First-principles data

* β-PbO: LDA m_e* 0.30 m0